Simulation summary

PET-OMAD, anharmonic (SCPH), static frequency at 300 K, on a structure that the potential relaxed and DFT didn't predicts that Na<sub>4</sub>CdOF<sub>4</sub> (space group P4/mmm, tetragonal) (temperature: 300) has a static SCPH frequency of the lowest zone-center optical mode at 300 K using an MLIP of 37 cm-1.